| formula | symmetry | system | functional | result |
|---|---|---|---|---|
| Hf2ZrTiO8 | P-42m | +0.75% biaxial strain in the (001) plane | DFT (PBEsol) | calculated E_g^dir 3.444 eV |
| ordered Ge0.5Si0.5O2 | Cmmm | under 6 GPa pressure | GLLB-SC | harmonic mean of the directional hole effective masses 1.449 mₑ |